Relaxed structures from a DFT study of interstitial Ti in Ge4Se3S (P-1)

They can include metastable forms and reference structures, such as a clean host or a free molecule. Learned potentials proposed many of the starting structures, and made any amorphous part.

A periodic cell (Ge32S8Se24Ti, charge -2, net moment 2 μB), relaxed in HSE06:
65
Lattice="-11.7588 0.0165 -0.0215 3.5389 -2.9523 -10.8487 -3.7098 -11.5476 0.0072" pbc="T T T"
Ge -7.021 -7.439 -9.561
Ge -5.885 -13.483 -9.505
Ge -11.68 -13.331 -9.457
Ge -1.119 -7.708 -9.511
Ge -3.413 -10.602 -9.399
Ge 1.228 -4.732 -9.426
Se -2.468 -13.713 -9.253
Ge -9.273 -10.353 -9.325
Se -1.316 -5.161 -9.276
Ge -4.629 -4.727 -9.342
Se -0.023 -10.785 -9.166
Se -3.633 -8.068 -9.234
Se -9.488 -7.818 -9.128
Se -7.144 -4.929 -9.118
Se -8.35 -13.755 -8.991
Se -5.893 -11.027 -9.042
S -2.924 -10.918 -7.046
S -8.793 -10.758 -6.956
Se -0.744 -7.942 -7.015
Se -6.591 -7.717 -7.042
S -4.084 -5.214 -7.037
S 1.185 -4.864 -7.022
Se -1.491 -2.415 -7.043
Se -7.66 -2.088 -6.983
Ge -2.695 -13.313 -6.736
Ge -12.312 -10.445 -6.703
Ge -4.06 -7.617 -6.742
Ge -7.597 -5.484 -6.684
Ge -1.239 -4.973 -6.712
Ge -9.014 -13.092 -6.607
Ge -6.336 -10.554 -6.556
Ge -9.921 -7.117 -6.63
Ge -5.64 -4.504 -5.361
Ge -6.357 -12.711 -5.178
Ge -10.247 -9.685 -4.076
Ge -4.223 -9.698 -4.139
Ge -9.037 -1.148 -4.111
Ge -7.911 -7.049 -4.029
Ge -2.197 -6.61 -4.007
Ge 0.312 -3.849 -3.97
Ti -4.605 -2.431 -4.011
Se -4.197 -12.254 -3.929
Se -5.441 -6.608 -3.889
S -1.915 -9.333 -3.756
Se -11.384 -6.372 -3.797
S -8.957 -3.532 -3.789
S -7.854 -9.433 -3.738
S -2.684 -4.032 -3.709
Se -10.266 -12.191 -3.645
Se -5.865 -3.547 -1.813
Se -3.602 -0.858 -1.764
Se -4.892 -9.396 -1.642
Se -10.799 -9.292 -1.591
Se -8.358 -6.435 -1.61
Se -9.494 -0.666 -1.609
Ge -13.35 -9.65 -1.466
Se -2.452 -6.592 -1.46
Ge -8.38 -3.84 -1.497
Se -11.765 -3.553 -1.498
Ge -7.389 -9.9 -1.41
Ge -2.574 -4.017 -1.401
Ge -0.252 -1.044 -1.373
Ge -4.96 -6.85 -1.311
Ge -10.872 -6.765 -1.332
Ge -5.977 -1.167 -1.068

A periodic cell (Ge32S8Se24Ti, charge -1, net moment 3 μB), relaxed in HSE06:
65
Lattice="-11.7588 0.0165 -0.0215 3.5389 -2.9523 -10.8487 -3.7098 -11.5476 0.0072" pbc="T T T"
Ge -6.988 -7.537 -9.612
Ge -5.913 -13.427 -9.463
Ge -11.703 -13.348 -9.454
Ge -1.087 -7.661 -9.533
Ge -3.428 -10.574 -9.391
Ge -9.326 -10.372 -9.384
Ge 1.237 -4.719 -9.415
Ge -4.578 -4.763 -9.32
Se -2.486 -13.705 -9.25
Se -0.063 -10.804 -9.178
Se -3.596 -8.036 -9.24
Se -1.298 -5.12 -9.246
Se -9.459 -7.849 -9.136
Se -7.084 -5.039 -9.108
Se -8.363 -13.78 -8.981
Se -5.947 -10.947 -9.038
Se -6.466 -7.874 -7.07
S -2.933 -10.895 -7.049
S -8.885 -10.802 -6.979
Se -0.725 -7.926 -7.035
S -4.051 -5.238 -7
S 1.245 -4.871 -7.01
Se -1.496 -2.367 -7.005
Se -7.681 -2.144 -6.99
Ge -2.691 -13.294 -6.739
Ge -12.328 -10.429 -6.717
Ge -3.922 -7.635 -6.735
Ge -7.566 -5.636 -6.695
Ge -1.185 -4.957 -6.682
Ge -9.049 -13.157 -6.609
Ge -6.525 -10.572 -6.587
Ge -9.875 -7.141 -6.642
Ge -5.645 -4.567 -5.353
Ge -6.308 -12.748 -5.064
Ge -10.285 -9.664 -4.073
Ge -4.288 -9.661 -4.141
Ge -9.041 -1.151 -4.119
Ge -7.909 -7.039 -4.003
Ge -2.144 -6.699 -4.015
Ge 0.374 -3.848 -3.979
Ti -4.677 -2.422 -4
Se -4.177 -12.23 -3.91
Se -5.415 -6.653 -3.896
S -1.969 -9.283 -3.754
Se -11.346 -6.379 -3.799
S -2.708 -3.95 -3.775
S -8.93 -3.531 -3.778
S -7.893 -9.417 -3.746
Se -10.297 -12.176 -3.625
Se -5.877 -3.522 -1.787
Se -3.62 -0.826 -1.787
Se -4.904 -9.377 -1.65
Se -10.81 -9.272 -1.588
Se -8.348 -6.433 -1.587
Se -9.515 -0.624 -1.618
Se -2.454 -6.534 -1.487
Ge -2.58 -3.938 -1.472
Ge -8.383 -3.84 -1.475
Se -11.761 -3.539 -1.518
Ge -7.408 -9.871 -1.417
Ge -13.364 -9.613 -1.448
Ge -10.868 -6.75 -1.329
Ge -4.956 -6.82 -1.324
Ge -0.251 -1.032 -1.336
Ge -5.994 -1.129 -1.076

A periodic cell (Ge32S8Se24Ti, charge +1, net moment 3 μB), relaxed in HSE06:
65
Lattice="-11.7588 0.0165 -0.0215 3.5389 -2.9523 -10.8487 -3.7098 -11.5476 0.0072" pbc="T T T"
Ge -4.821 -4.522 -10.425
Ge -11.877 -13.406 -9.555
Ge -5.957 -13.45 -9.524
Ge -3.456 -10.537 -9.487
Ge -1.062 -7.669 -9.519
Ge -6.882 -7.558 -9.513
Ge 1.339 -4.778 -9.485
Ge -9.286 -10.602 -9.444
Se -8.467 -13.835 -9.308
Se -2.612 -13.801 -9.274
Se -6.983 -5.025 -9.253
Se -5.973 -10.893 -9.244
Se -0.07 -10.894 -9.234
Se -9.391 -8.032 -9.239
Se -3.554 -8.016 -9.214
Se -1.153 -5.148 -9.212
Ti -5.701 -3.665 -7.276
S -3.013 -10.929 -7.115
S -8.781 -10.838 -7.008
Se -0.64 -8.018 -7.017
Se -6.48 -7.907 -7.026
S -10.098 -5.184 -7.038
S -3.91 -5.236 -7.008
Se -1.852 -2.206 -7.026
Se -7.833 -2.131 -6.975
Ge -3.031 -13.327 -6.79
Ge -0.643 -10.549 -6.777
Ge -6.405 -10.437 -6.755
Ge -9.888 -7.606 -6.752
Ge -3.968 -7.607 -6.695
Ge -1.616 -4.736 -6.696
Ge -8.045 -4.568 -6.174
Ge -8.623 -12.939 -5.988
Ge -8.953 -1.246 -4.574
Ge -10.2 -9.673 -4.182
Ge -5.279 -4.075 -4.165
Ge 0.366 -4.038 -4.178
Ge -4.325 -9.752 -4.11
Ge -7.824 -6.968 -4.135
Ge -2.01 -6.965 -4.145
Ge -2.969 -1.185 -4.062
Se -10.152 -12.275 -3.967
S -8.932 -3.64 -3.984
Se -4.149 -12.307 -3.872
Se -11.252 -6.539 -3.858
S -7.82 -9.351 -3.8
S -1.957 -9.361 -3.779
Se -5.309 -6.582 -3.821
S -2.947 -3.595 -3.785
Se -9.432 -0.687 -1.821
Se -10.751 -9.396 -1.683
Se -8.299 -6.498 -1.654
Se -11.749 -3.623 -1.684
Se -5.898 -3.629 -1.698
Se -4.868 -9.405 -1.602
Se -2.413 -6.498 -1.628
Se -3.531 -0.691 -1.595
Ge -8.378 -3.99 -1.504
Ge -13.27 -9.693 -1.441
Ge -7.394 -9.685 -1.394
Ge -10.822 -6.861 -1.352
Ge -2.502 -3.979 -1.381
Ge -5.983 -1.122 -1.399
Ge -0.142 -1.117 -1.359
Ge -4.907 -6.872 -1.284

A periodic cell (Ge32S8Se24Ti, charge +4), relaxed in DD-RSH-CAM with forces of up to 0.11 eV/Å left:
65
Lattice="-11.7588 0.0165 -0.0215 3.5389 -2.9523 -10.8487 -3.7098 -11.5476 0.0072" pbc="T T T"
Ge 0.992 -4.528 -10.4
Ge -6 -13.362 -9.622
Ge -11.868 -13.458 -9.479
Ge -9.37 -10.517 -9.516
Ge -6.941 -7.649 -9.51
Ge -3.406 -10.652 -9.37
Ge -1.004 -7.576 -9.431
Ge -4.455 -4.809 -9.368
Se -8.461 -13.818 -9.251
Se -9.456 -7.977 -9.261
Se -5.969 -10.862 -9.228
Se -0.129 -10.916 -9.214
Se -3.508 -8.079 -9.175
Se -6.99 -5.121 -9.198
Se -2.65 -13.932 -9.06
Se -1.066 -5.004 -9.028
S -8.948 -10.877 -7.134
Ti 0.124 -3.733 -7.081
Se -6.559 -8.016 -6.999
Se -0.613 -7.952 -6.966
S -9.85 -5.19 -7.041
Se -7.677 -2.195 -7.002
Se -1.816 -2.174 -6.97
S -2.872 -10.823 -6.893
S -4.192 -5.253 -6.898
Ge -8.895 -13.262 -6.804
Ge -6.584 -10.528 -6.778
Ge -12.23 -10.458 -6.728
Ge -4.046 -7.687 -6.691
Ge -9.864 -7.628 -6.742
Ge -7.477 -4.718 -6.694
Ge -2.829 -12.891 -5.871
Ge -2.149 -4.86 -5.886
Ge -6.732 -12.831 -4.751
Ge -11.104 -4.122 -4.249
Ge -5.559 -4.067 -4.185
Ge -10.246 -9.72 -4.117
Ge -4.414 -9.548 -4.143
Ge -7.899 -7 -4.144
Ge -8.909 -1.259 -4.068
Se -4.317 -12.18 -3.953
Ge -1.929 -6.92 -4.037
S -3.076 -3.666 -4.001
Se -10.214 -12.306 -3.875
S -7.87 -9.396 -3.772
S -2.003 -9.246 -3.803
Se -11.193 -6.562 -3.814
Se -5.379 -6.573 -3.796
S -8.834 -3.609 -3.793
Se -11.802 -3.602 -1.889
Se -3.631 -0.686 -1.788
Se -5.876 -3.648 -1.659
Se -9.453 -0.642 -1.714
Se -10.781 -9.379 -1.599
Se -4.91 -9.406 -1.62
Se -8.301 -6.512 -1.614
Se -2.469 -6.468 -1.634
Ge -2.541 -3.961 -1.532
Ge -7.443 -9.705 -1.408
Ge -13.314 -9.619 -1.41
Ge -0.149 -1.119 -1.444
Ge -5.011 -6.868 -1.274
Ge -8.383 -4.009 -1.315
Ge -6.083 -1.126 -1.337
Ge -10.79 -6.842 -1.215

A periodic cell (Ge32S8Se24Ti, charge +3, net moment 1 μB), relaxed in DD-RSH-CAM:
65
Lattice="-11.7588 0.0165 -0.0215 3.5389 -2.9523 -10.8487 -3.7098 -11.5476 0.0072" pbc="T T T"
Ge -4.866 -4.521 -10.446
Ge -11.855 -13.392 -9.596
Ge -5.946 -13.456 -9.519
Ge -3.463 -10.542 -9.539
Ge -1.038 -7.68 -9.528
Ge -6.858 -7.575 -9.486
Ge -9.267 -10.608 -9.389
Ge 1.389 -4.803 -9.425
Se -2.576 -13.813 -9.262
Se -3.546 -8.013 -9.266
Se -8.472 -13.874 -9.187
Se -5.984 -10.902 -9.249
Se -0.063 -10.892 -9.22
Se -9.369 -8.042 -9.206
Se -1.127 -5.151 -9.238
Se -6.947 -5.021 -9.13
S -3.041 -10.9 -7.153
Ti -5.649 -3.704 -7.179
Se -0.65 -8.013 -7.011
Se -6.449 -7.922 -7.011
S -3.881 -5.268 -7.05
S -10.117 -5.19 -6.981
Se -7.751 -2.162 -6.974
Se -1.806 -2.213 -7.028
S -8.74 -10.77 -6.906
Ge -3.023 -13.285 -6.805
Ge -0.68 -10.532 -6.777
Ge -6.331 -10.439 -6.741
Ge -3.934 -7.652 -6.737
Ge -9.897 -7.616 -6.714
Ge -1.57 -4.749 -6.712
Ge -8.061 -4.637 -6.07
Ge -8.694 -12.851 -5.905
Ge -12.638 -12.798 -4.702
Ge -5.207 -4.137 -4.256
Ge -10.235 -9.569 -4.176
Ge -2.008 -6.997 -4.155
Ge 0.326 -4.067 -4.197
Ge -4.364 -9.713 -4.123
Ge -7.83 -6.935 -4.141
Ge -3.004 -1.264 -4.071
Se -10.191 -12.187 -3.962
S -8.961 -3.641 -4.024
Se -4.308 -12.305 -3.882
S -1.984 -9.393 -3.785
S -7.838 -9.29 -3.816
Se -11.25 -6.558 -3.833
Se -5.302 -6.579 -3.829
S -2.928 -3.62 -3.792
Se -5.893 -3.622 -1.873
Se -9.491 -0.669 -1.836
Se -10.769 -9.394 -1.665
Se -8.311 -6.488 -1.665
Se -11.733 -3.626 -1.686
Se -3.541 -0.679 -1.702
Se -4.879 -9.382 -1.608
Se -2.399 -6.508 -1.626
Ge -8.386 -3.99 -1.554
Ge -13.302 -9.681 -1.443
Ge -7.408 -9.65 -1.418
Ge -5.99 -1.129 -1.441
Ge -10.841 -6.857 -1.311
Ge -4.896 -6.847 -1.253
Ge -2.482 -4.005 -1.328
Ge -0.186 -1.127 -1.34

A periodic cell (Ge32S8Se24Ti, charge +2, net moment 2 μB), relaxed in DD-RSH-CAM:
65
Lattice="-11.7588 0.0165 -0.0215 3.5389 -2.9523 -10.8487 -3.7098 -11.5476 0.0072" pbc="T T T"
Ge -4.86 -4.508 -10.47
Ge -11.858 -13.392 -9.586
Ge -5.946 -13.445 -9.555
Ge -3.461 -10.543 -9.521
Ge -1.047 -7.679 -9.535
Ge -6.869 -7.57 -9.527
Ge 1.377 -4.809 -9.459
Ge -9.274 -10.6 -9.406
Se -8.454 -13.826 -9.314
Se -2.581 -13.825 -9.263
Se -5.983 -10.892 -9.252
Se -6.994 -5.03 -9.253
Se -0.064 -10.887 -9.217
Se -9.375 -8.038 -9.207
Se -3.545 -8.022 -9.227
Se -1.135 -5.149 -9.237
Ti -5.663 -3.706 -7.293
S -3.021 -10.92 -7.14
Se -1.817 -2.218 -7.055
Se -0.648 -8.014 -7.015
Se -6.457 -7.897 -7.036
S -3.865 -5.275 -7.02
S -10.099 -5.17 -7.013
Se -7.783 -2.123 -6.977
S -8.76 -10.772 -6.923
Ge -3.03 -13.308 -6.793
Ge -0.661 -10.54 -6.763
Ge -6.348 -10.421 -6.745
Ge -9.894 -7.593 -6.716
Ge -3.934 -7.63 -6.702
Ge -1.58 -4.756 -6.708
Ge -8.032 -4.6 -6.118
Ge -8.746 -12.883 -5.958
Ge -8.926 -1.261 -4.653
Ge -10.209 -9.625 -4.184
Ge -2.01 -6.984 -4.154
Ge 0.359 -4.055 -4.196
Ge -4.369 -9.712 -4.119
Ge -7.819 -6.954 -4.141
Ge -5.285 -4.082 -4.14
Ge -3.025 -1.261 -4.085
S -8.923 -3.648 -3.999
Se -4.315 -12.306 -3.871
Se -10.182 -12.246 -3.935
S -1.989 -9.381 -3.787
S -7.822 -9.322 -3.805
Se -11.246 -6.553 -3.838
Se -5.303 -6.578 -3.801
S -2.944 -3.615 -3.767
Se -9.477 -0.669 -1.867
Se -10.751 -9.392 -1.688
Se -8.302 -6.497 -1.657
Se -11.739 -3.628 -1.687
Se -5.892 -3.632 -1.691
Se -3.519 -0.689 -1.683
Se -4.863 -9.394 -1.6
Se -2.406 -6.498 -1.629
Ge -8.39 -3.995 -1.494
Ge -13.283 -9.686 -1.449
Ge -7.393 -9.669 -1.402
Ge -5.969 -1.137 -1.362
Ge -10.826 -6.858 -1.318
Ge -4.9 -6.86 -1.253
Ge -2.489 -3.989 -1.343
Ge -0.169 -1.129 -1.336

A periodic cell (Ge32S8Se24Ti, charge +1, net moment 1 μB), relaxed in DD-RSH-CAM:
65
Lattice="-11.7588 0.0165 -0.0215 3.5389 -2.9523 -10.8487 -3.7098 -11.5476 0.0072" pbc="T T T"
Ge -4.928 -4.478 -10.434
Ge -3.505 -10.483 -9.553
Ge -1.124 -7.614 -9.573
Ge -6.016 -13.463 -9.535
Ge -11.797 -13.284 -9.53
Ge -6.941 -7.524 -9.49
Ge -9.302 -10.576 -9.388
Ge 1.432 -4.789 -9.367
Se -6.028 -10.873 -9.288
Se -0.107 -10.773 -9.257
Se -3.628 -7.969 -9.253
Se -2.524 -13.788 -9.242
Se -9.446 -8.014 -9.238
Se -1.132 -5.089 -9.215
Se -8.519 -13.883 -9.139
Se -7.031 -4.975 -9.124
S -3.068 -10.867 -7.173
Se -0.759 -7.932 -7.057
S -3.953 -5.226 -7.06
Ti -5.867 -3.781 -7.071
Se -1.821 -2.164 -7.051
Se -6.542 -7.901 -7.017
S -10.064 -5.166 -6.952
Se -7.661 -1.933 -6.987
S -8.738 -10.816 -6.906
Ge -3.047 -13.245 -6.816
Ge -0.705 -10.456 -6.801
Ge -6.354 -10.432 -6.783
Ge -10.01 -7.561 -6.764
Ge -4.013 -7.589 -6.681
Ge -1.645 -4.703 -6.701
Ge -8.716 -12.933 -5.85
Ge -7.998 -4.983 -5.767
Ge -12.65 -12.801 -4.866
Ge -5.215 -4.211 -4.256
Ge -9.734 -9.504 -4.234
Ge -8.137 -7.043 -4.203
Ge 0.261 -4.032 -4.237
Ge -4.329 -9.676 -4.106
Ge -2.079 -6.972 -4.145
S -8.999 -3.584 -4.071
Ge -6.901 -12.285 -3.979
Se -10.222 -12.193 -3.955
Se -4.413 -12.239 -3.899
S -2.999 -3.708 -3.858
S -7.363 -9.932 -3.802
S -1.928 -9.373 -3.816
Se -5.521 -6.666 -3.846
Se -11.328 -6.503 -3.841
Se -5.984 -3.657 -1.879
Se -8.428 -6.357 -1.752
Se -9.525 -0.637 -1.822
Se -10.612 -9.342 -1.748
Se -11.83 -3.597 -1.74
Se -4.741 -9.442 -1.559
Se -2.478 -6.553 -1.643
Ge -8.505 -3.87 -1.624
Ge -13.18 -9.651 -1.499
Ge -2.615 -4.012 -1.504
Ge -6.04 -1.178 -1.453
Se -3.529 -0.879 -1.528
Ge -7.267 -9.839 -1.38
Ge -0.235 -1.084 -1.381
Ge -4.968 -6.903 -1.299
Ge -10.878 -6.847 -1.317

A periodic cell (Ge32S8Se24Ti, net moment 2 μB), relaxed in DD-RSH-CAM:
65
Lattice="-11.7588 0.0165 -0.0215 3.5389 -2.9523 -10.8487 -3.7098 -11.5476 0.0072" pbc="T T T"
Ge -4.902 -4.483 -10.459
Ge -1.125 -7.613 -9.58
Ge -6.947 -7.543 -9.554
Ge -6.006 -13.467 -9.549
Ge -11.798 -13.273 -9.517
Ge -3.494 -10.503 -9.548
Ge -9.31 -10.566 -9.402
Ge 1.427 -4.794 -9.363
Se -6.016 -10.876 -9.294
Se -0.112 -10.764 -9.253
Se -9.455 -8.007 -9.256
Se -3.623 -7.992 -9.256
Se -7.068 -5.012 -9.292
Se -8.493 -13.859 -9.21
Se -2.523 -13.794 -9.24
Se -1.142 -5.093 -9.206
S -3.057 -10.891 -7.167
Ti -5.928 -3.815 -7.161
Se -6.543 -7.882 -7.058
Se -0.758 -7.934 -7.057
Se -1.821 -2.176 -7.057
S -3.949 -5.253 -7.035
Se -7.696 -1.91 -6.989
S -8.774 -10.771 -6.942
S -10.073 -5.167 -6.946
Ge -3.041 -13.269 -6.798
Ge -0.7 -10.461 -6.793
Ge -6.384 -10.409 -6.793
Ge -10.008 -7.554 -6.775
Ge -4.005 -7.589 -6.693
Ge -1.661 -4.719 -6.69
Ge -8.811 -12.918 -5.912
Ge -8 -4.97 -5.742
Ge -12.641 -12.78 -4.822
Ge -9.709 -9.469 -4.229
Ge -8.177 -7.03 -4.18
Ge -5.204 -4.168 -4.205
Ge 0.237 -4.013 -4.22
Ge -4.333 -9.678 -4.107
Ge -2.086 -6.965 -4.136
Ge -6.902 -12.345 -3.989
S -9.002 -3.579 -4.042
Se -10.221 -12.2 -3.938
Se -4.394 -12.238 -3.878
S -7.359 -9.948 -3.809
S -1.929 -9.36 -3.808
Se -5.535 -6.665 -3.836
Se -11.336 -6.489 -3.828
S -2.947 -3.726 -3.82
Se -10.6 -9.328 -1.751
Se -5.961 -3.655 -1.78
Se -9.493 -0.637 -1.846
Se -8.427 -6.352 -1.739
Se -11.808 -3.599 -1.72
Se -4.74 -9.445 -1.559
Se -2.488 -6.563 -1.632
Ge -8.484 -3.863 -1.589
Ge -13.161 -9.661 -1.492
Ge -2.591 -4.014 -1.481
Se -3.502 -0.883 -1.506
Ge -7.263 -9.852 -1.394
Ge -6.014 -1.174 -1.405
Ge -0.197 -1.086 -1.353
Ge -4.986 -6.908 -1.32
Ge -10.876 -6.838 -1.303

A periodic cell (Ge32S8Se24Ti, charge -1, net moment 1 μB), relaxed in DD-RSH-CAM:
65
Lattice="-11.7588 0.0165 -0.0215 3.5389 -2.9523 -10.8487 -3.7098 -11.5476 0.0072" pbc="T T T"
Ge -5.924 -13.398 -9.559
Ge -11.745 -13.341 -9.492
Ge -1.143 -7.706 -9.544
Ge -7.008 -7.446 -9.522
Ge -3.443 -10.569 -9.385
Ge -9.326 -10.33 -9.404
Ge -4.603 -4.68 -9.352
Ge 1.246 -4.728 -9.401
Se -2.53 -13.707 -9.254
Se -8.402 -13.696 -9.243
Se -0.074 -10.795 -9.202
Se -3.648 -8.034 -9.193
Se -9.508 -7.781 -9.175
Se -1.292 -5.161 -9.244
Se -7.098 -4.917 -9.161
Se -5.945 -10.961 -9.048
S -2.925 -10.91 -7.036
S -8.913 -10.689 -7.024
Se -0.735 -7.957 -7.016
Se -6.624 -7.607 -6.988
S -4.062 -5.084 -7
S 1.188 -4.892 -6.992
Se -1.584 -2.377 -7.035
Se -7.663 -2.099 -7.011
Ge -8.951 -13.064 -6.793
Ge -2.746 -13.307 -6.729
Ge -12.303 -10.492 -6.722
Ge -4.098 -7.511 -6.686
Ge -10.014 -7.2 -6.662
Ge -7.596 -5.262 -6.684
Ge -6.491 -10.492 -6.557
Ge -1.283 -4.921 -6.636
Ge -5.599 -4.391 -5.29
Ge -6.51 -12.7 -5.19
Ge -10.202 -9.776 -4.154
Ge -4.29 -9.699 -4.17
Ge -8.94 -1.228 -4.211
Ge -7.915 -7.029 -4.09
Se -4.275 -12.234 -3.968
Ge -2.082 -6.9 -4.034
Ge -11.341 -3.921 -4.029
Se -5.438 -6.552 -3.903
S -7.831 -9.449 -3.805
S -1.93 -9.351 -3.775
Se -11.308 -6.472 -3.784
S -8.903 -3.607 -3.797
Se -10.163 -12.297 -3.726
S -2.686 -3.967 -3.678
Ti -4.444 -2.503 -3.553
Se -4.91 -9.363 -1.665
Se -9.473 -0.697 -1.7
Se -10.741 -9.368 -1.637
Se -8.324 -6.475 -1.604
Se -5.887 -3.605 -1.621
Se -3.572 -0.841 -1.605
Se -2.431 -6.611 -1.492
Se -11.728 -3.56 -1.538
Ge -7.409 -9.826 -1.439
Ge -13.283 -9.716 -1.443
Ge -8.431 -3.896 -1.445
Ge -0.236 -1.037 -1.422
Ge -10.823 -6.855 -1.29
Ge -4.959 -6.804 -1.33
Ge -2.498 -4.062 -1.319
Ge -5.916 -1.231 -0.787

A periodic cell (Ge32S8Se24Ti, charge -2, net moment 2 μB), relaxed in DD-RSH-CAM:
65
Lattice="-11.7588 0.0165 -0.0215 3.5389 -2.9523 -10.8487 -3.7098 -11.5476 0.0072" pbc="T T T"
Ge -7.023 -7.452 -9.577
Ge -5.884 -13.491 -9.518
Ge -11.684 -13.338 -9.469
Ge -1.116 -7.711 -9.525
Ge -3.408 -10.611 -9.408
Ge -4.621 -4.721 -9.354
Ge 1.226 -4.743 -9.426
Se -2.476 -13.719 -9.261
Ge -9.272 -10.353 -9.334
Se -1.319 -5.165 -9.269
Se -0.026 -10.79 -9.168
Se -3.633 -8.076 -9.234
Se -5.899 -11.028 -9.058
Se -9.498 -7.815 -9.137
Se -7.139 -4.937 -9.137
Se -8.351 -13.747 -9.025
S -2.916 -10.927 -7.05
S -8.794 -10.741 -6.962
Se -0.739 -7.946 -7.019
Se -6.597 -7.728 -7.039
S -4.079 -5.219 -7.037
S 1.187 -4.868 -7.014
Se -1.496 -2.413 -7.038
Se -7.663 -2.092 -6.985
Ge -2.685 -13.325 -6.736
Ge -12.308 -10.455 -6.694
Ge -4.059 -7.633 -6.733
Ge -7.6 -5.475 -6.701
Ge -1.241 -4.98 -6.696
Ge -9.006 -13.082 -6.622
Ge -6.323 -10.547 -6.578
Ge -9.913 -7.129 -6.628
Ge -5.63 -4.516 -5.361
Ge -6.339 -12.704 -5.171
Ge -10.247 -9.678 -4.1
Ge -4.236 -9.683 -4.145
Ge -9.055 -1.15 -4.125
Ge -7.91 -7.041 -4.039
Ge -2.18 -6.653 -4.016
Ge 0.319 -3.849 -3.973
Ti -4.599 -2.428 -3.951
Se -4.189 -12.245 -3.931
Se -5.435 -6.61 -3.885
S -1.92 -9.324 -3.756
Se -11.369 -6.378 -3.795
S -8.965 -3.533 -3.782
Se -10.282 -12.185 -3.656
S -7.857 -9.428 -3.743
S -2.678 -4.041 -3.709
Se -5.893 -3.543 -1.776
Se -3.606 -0.843 -1.728
Se -4.89 -9.388 -1.636
Se -10.791 -9.286 -1.596
Se -8.355 -6.429 -1.604
Se -9.496 -0.657 -1.61
Ge -13.344 -9.643 -1.457
Se -2.44 -6.6 -1.456
Ge -8.411 -3.833 -1.472
Se -11.767 -3.55 -1.493
Ge -7.399 -9.872 -1.4
Ge -2.575 -4.02 -1.406
Ge -0.256 -1.037 -1.362
Ge -10.869 -6.765 -1.318
Ge -4.951 -6.836 -1.293
Ge -5.996 -1.149 -1.046

A periodic cell (Ge32S8Se24Ti, net moment 4 μB), relaxed in DD-RSH-CAM:
65
Lattice="-11.7588 0.0165 -0.0215 3.5389 -2.9523 -10.8487 -3.7098 -11.5476 0.0072" pbc="T T T"
Ge -4.889 -4.488 -10.471
Ge -5.989 -13.455 -9.541
Ge -11.893 -13.311 -9.539
Ge -9.321 -10.577 -9.468
Ge -3.496 -10.506 -9.517
Ge -1.097 -7.612 -9.523
Ge -6.922 -7.545 -9.539
Ge 1.365 -4.769 -9.428
Se -8.496 -13.823 -9.295
Se -2.621 -13.78 -9.273
Se -6.012 -10.882 -9.269
Se -0.122 -10.801 -9.271
Se -7.049 -5.019 -9.296
Se -9.426 -8.009 -9.244
Se -3.596 -7.979 -9.221
Se -1.167 -5.095 -9.172
Ti -5.836 -3.697 -7.266
S -3.056 -10.891 -7.138
S -8.814 -10.821 -7.018
Se -0.701 -7.972 -7.014
Se -6.523 -7.888 -7.026
S -10.03 -5.194 -6.984
S -3.959 -5.229 -6.962
Se -1.882 -2.167 -7.029
Se -7.811 -2.009 -7.002
Ge -3.051 -13.286 -6.801
Ge -0.677 -10.52 -6.794
Ge -6.442 -10.434 -6.759
Ge -9.941 -7.597 -6.738
Ge -3.997 -7.593 -6.681
Ge -1.665 -4.707 -6.657
Ge -8.709 -12.935 -5.997
Ge -7.969 -4.851 -5.909
Ge -12.672 -12.788 -4.794
Ge -10.153 -9.729 -4.207
Ge -7.856 -7.032 -4.215
Ge -2.035 -6.955 -4.162
Ge -5.262 -4.055 -4.167
Ge 0.354 -4.025 -4.217
Ge -4.367 -9.731 -4.129
Se -10.19 -12.295 -3.956
S -8.933 -3.609 -4.025
Ge -3.052 -1.105 -4.043
Se -4.225 -12.282 -3.871
Se -11.272 -6.521 -3.865
S -7.768 -9.567 -3.829
S -2.001 -9.344 -3.781
Se -5.346 -6.575 -3.837
S -2.942 -3.558 -3.787
Se -9.473 -0.651 -1.84
Se -10.75 -9.395 -1.7
Se -8.347 -6.479 -1.728
Se -11.748 -3.605 -1.703
Se -5.905 -3.633 -1.689
Se -4.881 -9.4 -1.613
Se -2.47 -6.477 -1.648
Ge -8.403 -3.974 -1.529
Se -3.533 -0.75 -1.529
Ge -13.284 -9.67 -1.433
Ge -7.417 -9.739 -1.434
Ge -2.511 -3.948 -1.394
Ge -5.998 -1.131 -1.361
Ge -10.849 -6.863 -1.35
Ge -4.968 -6.864 -1.288
Ge -0.167 -1.093 -1.345
